compound	symmetry	case	experiment	functional	remark	formation energy [eV per atom]
Ta₂Nb₂AsP₃	Cm	-	-	PET-OMat-S (machine-learned potential)	-	-0.86
Cs₃K₃ZnSe₄	P6₃mc	-	-	rSCAN	doubtful: it includes the strain energy of another functional's geometry	-1.21
Hf₂SiGeTe₈	Cm	-	-	PET-MAD-S 1.6 (machine-learned potential)	doubtful: it includes the strain energy of another functional's geometry	-0.50
TiAlGa₂O₆	R3	-	-	RPBE	doubtful: it includes the strain energy of another functional's geometry	-2.07
W3Se4S2	-	sheet	-	DFT (r2SCAN)	-	-0.70
Au₃MgZn₂	P3̄m1	-	-	SevenNet-l3i5 (machine-learned potential)	-	-0.36
BaSrTi₂O₆ (BST50)	Pmm2	-	-	DFT-PBEsol	-	-3.27
rhombohedral praseodymium aluminate	-	-	-	DFT-PBE	-	-3.26
Ba3CaZr4O12	P-42m	-	-	DFT (r2SCAN)	-	-3.61
NiSi2	Fm-3m	-	formation enthalpy = -94.5 kJ/mol (298 K)	DFT (LDA)	doubtful: it includes the strain energy of another functional's geometry	-0.44
Nb₂CN	R3̄m	-	-	DFT-PBEsol	-	-0.96
Hg₂SeTe	Pmc2₁	-	-	DFT (LDA)	doubtful: it includes the strain energy of another functional's geometry	-0.15